La4O4SeS2 (Amm2), temperature: 300, mass of: Se, mass: 32.1
functional: Boltzmann equation in r2SCAN, with Se's mass set to 32.1
relative coherence contribution to the lattice thermal conductivity at 300 K (BTE, r2SCAN, one element's mass changed): 3.02 %
relative weight of four-phonon processes in the scattering of heat-conducting phonons at 300 K after changing the mass of one atomic species (r2SCAN Boltzmann transport): 4.3 %
mean free path above which phonons carry half of the heat at 300 K (Boltzmann transport equation, r²SCAN, altered mass for one element): 51.0 nm
lattice thermal conductivity along the a axis at 300 K from the Boltzmann transport equation in r2SCAN with the atomic mass of one element changed: 6.92 W m-1 K-1
phonon thermal conductivity along the b axis at T = 300 K from r²SCAN Boltzmann transport calculations with the mass of one atomic species modified: 8.57 W m-1 K-1
lattice thermal conductivity along the c axis at 300 K (BTE, r2SCAN, one element's mass modified): 4.21 W m-1 K-1

monoclinic AlNbO4 (C2/m), temperature: 300, mass of: Nb, mass: 27.0
functional: Boltzmann equation in r2SCAN, with Nb's mass set to 27
relative coherence contribution to the lattice thermal conductivity at 300 K (BTE, r2SCAN, one element's mass changed): 3.08 %
relative weight of four-phonon processes in the scattering of heat-conducting phonons at 300 K after changing the mass of one atomic species (r2SCAN Boltzmann transport): 4.0 %
mean free path above which phonons carry half of the heat at 300 K (Boltzmann transport equation, r²SCAN, altered mass for one element): 71.9 nm
lattice thermal conductivity along the a axis at 300 K from the Boltzmann transport equation in r2SCAN with the atomic mass of one element changed: 16.51 W m-1 K-1
phonon thermal conductivity along the b axis at T = 300 K from r²SCAN Boltzmann transport calculations with the mass of one atomic species modified: 20.41 W m-1 K-1
lattice thermal conductivity along the c axis at 300 K (BTE, r2SCAN, one element's mass modified): 19.07 W m-1 K-1